HSE06 run on YNi2Ga4 (I4/mmm) finished: calculated energy band gap = 0.00 eV
PBEsol+DMFT run on TiCu2Ir (Fm-3m) finished: calculated energy band gap = 0.00 eV
HSE06 run on ordered Mg0.4Cd0.4Zn0.2S (Cm) finished: calculated energy band gap = 3.06 eV
HSE06 run on HfNbCS (P-6m2) finished: calculated energy band gap = 0.00 eV